First-principles data

SrZn(SO4)2 (R-3), calculated at 300 K | DFT (r2SCAN) | κ_L: 1.9 W/m·K | lattice thermal conductivity κ_l in the absence of isotopic disorder: 1.9 W/m·K | lattice thermal conductivity at a grain size of 100 nm: 1.7 W/m·K | lattice thermal diffusivity: 0.81 mm²/s | ρc_v: 2.35 MJ/(m³ K) | heat-capacity-weighted anharmonic linewidth-to-frequency ratio in percent: 3.9
CoSn(BO3)2 (R-3), calculated at 600 K | r2SCAN+U | κ_L: 7.2 W/m·K | lattice thermal conductivity κ_l in the absence of isotopic disorder: 7.4 W/m·K | lattice thermal conductivity at a grain size of 100 nm: 5.3 W/m·K | lattice thermal diffusivity: 2.0 mm²/s | ρc_v: 3.62 MJ/(m³ K) | heat-capacity-weighted anharmonic linewidth-to-frequency ratio in percent: 2.0
Sr4SbNTe (Cmcm), calculated at 300 K | r2SCAN+rVV10 | κ_L: 2.0 W/m·K | lattice thermal conductivity κ_l in the absence of isotopic disorder: 2.0 W/m·K | lattice thermal conductivity at a grain size of 100 nm: 1.5 W/m·K | lattice thermal diffusivity: 1.6 mm²/s | ρc_v: 1.27 MJ/(m³ K) | heat-capacity-weighted anharmonic linewidth-to-frequency ratio in percent: 2.6
AuS (C2/m), at 600 K | r2SCAN+rVV10 | κ_L: 3.9 W/m·K | lattice thermal conductivity κ_l in the absence of isotopic disorder: 3.9 W/m·K | lattice thermal conductivity at a grain size of 100 nm: 3.2 W/m·K | lattice thermal diffusivity: 2.0 mm²/s | ρc_v: 1.91 MJ/(m³ K) | heat-capacity-weighted anharmonic linewidth-to-frequency ratio in percent: 3.3
Zn4InGaO7 (P63/mmc), calculated at 600 K | DFT (r2SCAN) | κ_L: 9.9 W/m·K | lattice thermal conductivity κ_l in the absence of isotopic disorder: 10 W/m·K | lattice thermal conductivity at a grain size of 100 nm: 6.8 W/m·K | lattice thermal diffusivity: 3.0 mm²/s | ρc_v: 3.30 MJ/(m³ K) | heat-capacity-weighted anharmonic linewidth-to-frequency ratio in percent: 2.8
BaAu2O4 (I41/a), calculated at 600 K | DFT (r2SCAN) | κ_L: 5.5 W/m·K | lattice thermal conductivity κ_l in the absence of isotopic disorder: 5.5 W/m·K | lattice thermal conductivity at a grain size of 100 nm: 3.8 W/m·K | lattice thermal diffusivity: 2.2 mm²/s | ρc_v: 2.53 MJ/(m³ K) | heat-capacity-weighted anharmonic linewidth-to-frequency ratio in percent: 3.4
La3O4Br (Cmcm), calculated at 600 K | DFT (r2SCAN) | lattice thermal conductivity along the a axis: 2.1 W/m·K | lattice thermal conductivity along [010]: 1.2 W/m·K | κ_ph ∥ c: 1.9 W/m·K
Li3BS3 (Pnma), calculated at 600 K | DFT (r2SCAN) | κ_L: 1.5 W/m·K | lattice thermal conductivity κ_l in the absence of isotopic disorder: 1.5 W/m·K | lattice thermal conductivity at a grain size of 100 nm: 1.3 W/m·K | lattice thermal diffusivity: 0.68 mm²/s | ρc_v: 2.15 MJ/(m³ K) | heat-capacity-weighted anharmonic linewidth-to-frequency ratio in percent: 7.7
ZnMnCr4S8 (F-43m), at 300 K | DFT (r2SCAN) | κ_L: 17 W/m·K | lattice thermal conductivity κ_l in the absence of isotopic disorder: 17 W/m·K | lattice thermal conductivity at a grain size of 100 nm: 7.3 W/m·K | lattice thermal diffusivity: 8.5 mm²/s | ρc_v: 2.02 MJ/(m³ K) | heat-capacity-weighted anharmonic linewidth-to-frequency ratio in percent: 0.61
Sr3UZr2N6 (C2/m), calculated at 300 K | DFT (r2SCAN) (remark: metallic, and in good metals electrons carry most of the heat; the lattice part leaves out scattering by electrons, so may be too high) | κ_L: 7.1 W/m·K | lattice thermal conductivity κ_l in the absence of isotopic disorder: 7.1 W/m·K | lattice thermal conductivity at a grain size of 100 nm: 4.8 W/m·K | lattice thermal diffusivity: 3.0 mm²/s | ρc_v: 2.33 MJ/(m³ K) | heat-capacity-weighted anharmonic linewidth-to-frequency ratio in percent: 2.2
AgMnPdO4 (Imma), at 300 K | r2SCAN+U | lattice thermal conductivity along the a axis: 4.7 W/m·K | lattice thermal conductivity along [010]: 5.9 W/m·K | κ_ph ∥ c: 3.4 W/m·K
Ge2ON2 (Imm2), calculated at 300 K | DFT (r2SCAN) | lattice thermal conductivity along the a axis: 85 W/m·K | lattice thermal conductivity along [010]: 49 W/m·K | κ_ph ∥ c: 45 W/m·K
Na2Se2 (P63/mmc), calculated at 300 K | r2SCAN+rVV10 | κ_L: 1.3 W/m·K | lattice thermal conductivity κ_l in the absence of isotopic disorder: 1.3 W/m·K | lattice thermal conductivity at a grain size of 100 nm: 1.1 W/m·K | lattice thermal diffusivity: 0.82 mm²/s | ρc_v: 1.61 MJ/(m³ K) | heat-capacity-weighted anharmonic linewidth-to-frequency ratio in percent: 6.9
TaBO4 (I41/amd), at 300 K | DFT (r2SCAN) | κ_L: 46 W/m·K | lattice thermal conductivity κ_l in the absence of isotopic disorder: 46 W/m·K | lattice thermal conductivity at a grain size of 100 nm: 18 W/m·K | lattice thermal diffusivity: 16 mm²/s | ρc_v: 2.79 MJ/(m³ K) | heat-capacity-weighted anharmonic linewidth-to-frequency ratio in percent: 0.65
MgV4O10 (P-1), calculated at 300 K | r2SCAN+U | κ_L: 9.0 W/m·K | lattice thermal conductivity κ_l in the absence of isotopic disorder: 9.0 W/m·K | lattice thermal conductivity at a grain size of 100 nm: 5.7 W/m·K | lattice thermal diffusivity: 3.7 mm²/s | ρc_v: 2.45 MJ/(m³ K) | heat-capacity-weighted anharmonic linewidth-to-frequency ratio in percent: 1.8
Mn2Hf3S8 (C2/m), at 300 K | DFT (r2SCAN) | lattice thermal conductivity along the a axis: 2.6 W/m·K | lattice thermal conductivity along [010]: 3.6 W/m·K | κ_ph ∥ c: 4.2 W/m·K
Ba2ZnAs2 (Ibam), calculated at 300 K | r2SCAN+rVV10 | κ_L: 1.6 W/m·K | lattice thermal conductivity κ_l in the absence of isotopic disorder: 1.6 W/m·K | lattice thermal conductivity at a grain size of 100 nm: 1.2 W/m·K | lattice thermal diffusivity: 1.2 mm²/s | ρc_v: 1.33 MJ/(m³ K) | heat-capacity-weighted anharmonic linewidth-to-frequency ratio in percent: 2.4
KLiSe (P4/nmm), at 300 K | DFT (r2SCAN) | lattice thermal conductivity along the a axis: 4.6 W/m·K | lattice thermal conductivity along [010]: 4.6 W/m·K | κ_ph ∥ c: 2.3 W/m·K
SrGa2P2 (R-3m), calculated at 600 K | DFT (r2SCAN) | κ_L: 5.1 W/m·K | lattice thermal conductivity κ_l in the absence of isotopic disorder: 5.1 W/m·K | lattice thermal conductivity at a grain size of 100 nm: 3.8 W/m·K | lattice thermal diffusivity: 2.8 mm²/s | ρc_v: 1.81 MJ/(m³ K) | heat-capacity-weighted anharmonic linewidth-to-frequency ratio in percent: 2.4
PrSbO4 (P21/c), calculated at 600 K | DFT (r2SCAN) | κ_L: 2.1 W/m·K | lattice thermal conductivity κ_l in the absence of isotopic disorder: 2.1 W/m·K | lattice thermal conductivity at a grain size of 100 nm: 1.8 W/m·K | lattice thermal diffusivity: 0.76 mm²/s | ρc_v: 2.84 MJ/(m³ K) | heat-capacity-weighted anharmonic linewidth-to-frequency ratio in percent: 4.9
Ca2PtAlO6 (P21/c), calculated at 600 K | DFT (r2SCAN) (remark: metallic, and in good metals electrons carry most of the heat; the lattice part leaves out scattering by electrons, so may be too high) | κ_L: 4.0 W/m·K | lattice thermal conductivity κ_l in the absence of isotopic disorder: 4.0 W/m·K | lattice thermal conductivity at a grain size of 100 nm: 3.1 W/m·K | lattice thermal diffusivity: 1.1 mm²/s | ρc_v: 3.56 MJ/(m³ K) | heat-capacity-weighted anharmonic linewidth-to-frequency ratio in percent: 3.5
RbHoSe2 (R-3m), calculated at 300 K | r2SCAN+rVV10 | lattice thermal conductivity along the a axis: 4.0 W/m·K | lattice thermal conductivity along [010]: 4.0 W/m·K | κ_ph ∥ c: 2.3 W/m·K
NaNdS2 (R-3m), calculated at 300 K | DFT (r2SCAN) | lattice thermal conductivity along the a axis: 4.1 W/m·K | lattice thermal conductivity along [010]: 4.1 W/m·K | κ_ph ∥ c: 1.8 W/m·K
CaBe2As2 (P-3m1), at 300 K | DFT (r2SCAN) | lattice thermal conductivity along the a axis: 31 W/m·K | lattice thermal conductivity along [010]: 31 W/m·K | κ_ph ∥ c: 16 W/m·K